DFT results

[PBEsol ΔSCF on r2SCAN+rVV10 geometries] clean W(110), C atom (in CO; bonded to O, and to 3 W of the surface) of the adsorbed product of the step W(CO)6 → W(CO)5* + CO*, adsorbate coverage of 0.88 per nm² (remark: its lab check passed, but had no case like this; the product may have lower forms): C 1s binding energy (referenced to the Fermi level, calibrated to one measured line) = 284.84 eV
[HSE06 hybrid DFT] oxygen vacancy with incorporated hydrogen near the interface between amorphous HfO₂ and the amorphous In₂O₃ beneath it, 1.3 Å into the a-In₂O₃ from interface 1 (remark: one site in one model; shallow levels aren't counted; the passivant doesn't stay bonded at the defect; its depth differs with its charge): charge state stable throughout the band gap of amorphous In₂O₃ = 3 e